Calculated properties

1. MgCdZn2O4 [Amm2], +0.75% uniaxial strain along [010]: DFT (PBE) (remark: doubtful) mean high-frequency relative permittivity 5.023, long-wavelength refractive index n∞ averaged over polarisation directions 2.241
2. MgZnO2 [P3m1]: PBE+D3(BJ) mean high-frequency relative permittivity 3.739, long-wavelength refractive index n∞ averaged over polarisation directions 1.934
3. tetragonal ordered Mg0.5Zn0.5S [P-4m2]: r2SCAN meta-GGA mean high-frequency relative permittivity 4.538, long-wavelength refractive index n∞ averaged over polarisation directions 2.130, optical anisotropy Δn (ne − no) -0.031
4. orthorhombic ordered In0.5Al0.5N [Pmn2_1]: DFT (PBEsol) (remark: doubtful) mean high-frequency relative permittivity 6.273, long-wavelength refractive index n∞ averaged over polarisation directions 2.505
5. tetragonal Ba2CaWO6 [I4/m]: PBE+U mean high-frequency relative permittivity 4.476, long-wavelength refractive index n∞ averaged over polarisation directions 2.116, optical anisotropy Δn (ne − no) 0.016
6. trigonal ordered Hg0.5Mg0.5S [P3m1]: DFT (PBEsol) (remark: doubtful) mean high-frequency relative permittivity 6.728
7. B4NP3 [R3m]: DFT (PBE) (remark: doubtful) mean high-frequency relative permittivity 8.507
8. BaTiO3 [Amm2]: DFT (PBEsol) mean high-frequency relative permittivity 6.244, long-wavelength refractive index n∞ averaged over polarisation directions 2.499; vs lab value: refractive index = 2.395 (orthorhombic, at 589 nm, least principal value); BaTiO3 (P4mm): electronic permittivity = 5.76 (square of refractive index)